DFT results

compound  space group  case  theory  remark  result
hexagonal CoZn2Al6  P-62m  -  SCAN  -  near-Fermi-level density of states (DOS, window half-width ≈ 0.2 eV) 0.400 states/eV per atom
tetragonal Mg3AuZn2  P4/mmm  -  WC  -  near-Fermi-level density of states (DOS, window half-width ≈ 0.2 eV) 0.297 states/eV per atom; free-carrier plasma energy averaged over all directions 8.143 eV; basal-plane Drude plasma energy ħω_p 8.354 eV; free-carrier plasma energy in the c direction 7.704 eV; orientationally averaged ρλ figure of merit 9.159 10⁻¹⁶ Ω m²; bulk resistivity × MFP, basal plane 8.738 10⁻¹⁶ Ω m²
orthorhombic Nb3Au  Cmmm  -  r2SCAN+rVV10  -  near-Fermi-level density of states (DOS, window half-width ≈ 0.2 eV) 0.705 states/eV per atom; ⟨vF⟩ 4.608 10⁵ m/s
tetragonal Y2Lu2O  P4/mmm  -  AM05  -  near-Fermi-level density of states (DOS, window half-width ≈ 0.2 eV) 1.078 states/eV per atom
tetragonal MgInCu  P4/nmm  -  DFT-r2SCAN  doubtful  near-Fermi-level density of states (DOS, window half-width ≈ 0.2 eV) 0.313 states/eV per atom
trigonal Co2SnGe2  P-3m1  lattice fixed to that of Co2GaGe2  DFT-r2SCAN  -  near-Fermi-level density of states (DOS, window half-width ≈ 0.2 eV) 0.394 states/eV per atom; free-carrier plasma energy averaged over all directions 3.335 eV; basal-plane Drude plasma energy ħω_p 3.477 eV; free-carrier plasma energy in the c direction 3.031 eV; orientationally averaged ρλ figure of merit 19.44 10⁻¹⁶ Ω m²; bulk resistivity × MFP, basal plane 18.72 10⁻¹⁶ Ω m²
rhombohedral AgCuAl4  R-3m  -  r2SCAN+rVV10  -  near-Fermi-level density of states (DOS, window half-width ≈ 0.2 eV) 0.270 states/eV per atom
tetragonal WPt2Cu  P4/mmm  (100) in-plane biaxial strain of -0.75%  rev-vdW-DF2  -  near-Fermi-level density of states (DOS, window half-width ≈ 0.2 eV) 0.461 states/eV per atom; ⟨vF⟩ 5.416 10⁵ m/s; total energy per atom referenced to zero strain 2.235 meV per atom; average in-plane stress (tensile positive) -3.263 GPa
orthorhombic Sn5Ge4Si  Imm2  -  DFT (LDA)  -  near-Fermi-level density of states (DOS, window half-width ≈ 0.2 eV) 0.098 states/eV per atom
monoclinic Sr2AgIn3  Cm  -  DFT-r2SCAN  -  near-Fermi-level density of states (DOS, window half-width ≈ 0.2 eV) 0.477 states/eV per atom; free-carrier plasma energy averaged over all directions 3.428 eV; orientationally averaged ρλ figure of merit 24.02 10⁻¹⁶ Ω m²
Ba2CaAu  P4/mmm  -  DFT-PBEsol  -  near-Fermi-level density of states (DOS, window half-width ≈ 0.2 eV) 1.045 states/eV per atom; ⟨vF⟩ 3.127 10⁵ m/s; polycrystalline shear modulus in the Voigt-Reuss-Hill approximation 10.41 GPa; aggregate Young's modulus Y (VRH) 26.66 GPa; elastic constant C11 42.38 GPa; elastic constant C12 10.97 GPa
NbCd3  Pm-3m  -  rVV10  -  near-Fermi-level density of states (DOS, window half-width ≈ 0.2 eV) 0.460 states/eV per atom; ⟨vF⟩ 4.500 10⁵ m/s
fluorite-type CoSi2  Fm-3m  -3% uniaxial strain along [111], other dimensions held  DFT-HSE06  -  near-Fermi-level density of states (DOS, window half-width ≈ 0.2 eV) 0.256 states/eV per atom; ⟨vF⟩ 9.742 10⁵ m/s; total energy per atom referenced to zero strain 12.59 meV per atom; uniaxial stress (+ tensile, − compressive) -11.26 GPa
hexagonal TiRhAs  P-62m  -  MS-PBEl  -  near-Fermi-level density of states (DOS, window half-width ≈ 0.2 eV) 0.541 states/eV per atom
monoclinic PbHg4S3Se2  C2/m  -  DFT (LDA)  -  near-Fermi-level density of states (DOS, window half-width ≈ 0.2 eV) 0.206 states/eV per atom
orthorhombic AuSi  Pnma  -  TPSS  -  near-Fermi-level density of states (DOS, window half-width ≈ 0.2 eV) 0.433 states/eV per atom
tetragonal CuTe  P42/mnm  -  DFT-HSE06  -  near-Fermi-level density of states (DOS, window half-width ≈ 0.2 eV) 0.454 states/eV per atom
tetragonal LaYIr2B2N2  P4mm  -  DFT-r2SCAN  -  near-Fermi-level density of states (DOS, window half-width ≈ 0.2 eV) 0.203 states/eV per atom
rhombohedral Mg4AuAg2  R-3m  -  HSEsol+SOC  -  near-Fermi-level density of states (DOS, window half-width ≈ 0.2 eV) 0.238 states/eV per atom
tetragonal TiPt5P  P4/mmm  sheared by +0.75% between the [110] and [001] axes  DFT-r2SCAN  -  near-Fermi-level density of states (DOS, window half-width ≈ 0.2 eV) 0.574 states/eV per atom; total energy per atom referenced to zero strain 0.154 meV per atom; shearing stress (τ) 0.428 GPa
trigonal ZrPtS3Te  P3m1  -  r2SCAN+rVV10  -  near-Fermi-level density of states (DOS, window half-width ≈ 0.2 eV) 0.183 states/eV per atom
hexagonal NbAgRu  P63/mmc  -  DFT-PBEsol  -  near-Fermi-level density of states (DOS, window half-width ≈ 0.2 eV) 1.222 states/eV per atom
alpha-W2C  P-3m1  -  SG4  -  near-Fermi-level density of states (DOS, window half-width ≈ 0.2 eV) 0.474 states/eV per atom; ⟨vF⟩ 6.866 10⁵ m/s; free-carrier plasma energy averaged over all directions 7.138 eV; basal-plane Drude plasma energy ħω_p 6.543 eV; free-carrier plasma energy in the c direction 8.199 eV; orientationally averaged ρλ figure of merit 7.220 10⁻¹⁶ Ω m²
Ba2TiSnSe6  Fm-3m  -  DFT-PBEsol  doubtful  near-Fermi-level density of states (DOS, window half-width ≈ 0.2 eV) 0.408 states/eV per atom